Simulation summary

compound, case, method, remark, result
tetragonal BaTiO₃ with Bi replacing Ba at the 180° domain wall on (100), "with a and b clamped to SrTiO3, charge +1, defect at (0, 0, 0) of the non-polar parent's cell, one defect per 65 Å² of wall, wall moving held flat", r²SCAN on r²SCAN+rVV10 geometries, not checked against measurements, clean-wall barrier for an equal wall area 0.312 eV
cleavage of the Si–N bond of the silicon nitride cluster model Si(NH₂)F₂-NH₂ by HF in aqueous solution, "3 further explicit waters, etchant at 1 mol/L, associative path", ωB97M-V/C-PCM//B3LYP-D4, this method missed its lab check; the change with temperature is unreliable; ωB97M-V's Si-N barriers are far below those from measured etch rates, log10 of the pseudo-first-order Eyring rate constant per bond in s⁻¹ at 80 °C and 1 mol/L etchant 5.6
"free-standing TiO₂(001) thin film (rutile, P42/mnm, 5 cation layers)", bare, r²SCAN+rVV10, not checked against measurements, "modulus of the in-plane polar displacement uIP (cations relative to anions, slab centre) 0.163 Å; magnitude of the out-of-plane cation off-centering relative to the anions at the slab center 0.000 Å"
Nb(CH₃)₃Cl₂* + H* → Nb(CH₃)₂Cl₂* + CH₄* on Si-terminated NbSi₂(101̄2), -, r²SCAN+rVV10//rev-vdW-DF2, this method puts whole depositions too far uphill; the surface itself rearranges, ΔrE for separately adsorbed species -1.14 eV